Q: What does DFT-PBEsol give for the (100) surface plane of Si₅C (No. 44) (3.5 Å thick film)?
A: The mean nearest-neighbour (NN) spacing is 1.961 Å, the separation of the film's two opposite outermost atomic planes is 2.691 Å and the min. internuclear distance is 1.794 Å.

Task: estimate the DFT-PBEsol result for the (112̄0) surface plane of VMoN₂ (No. 187) (8.5 Å thick film).
Answer: mean nearest-neighbour (NN) spacing 2.002 Å, separation of the film's two opposite outermost atomic planes 7.086 Å and min. internuclear distance 1.893 Å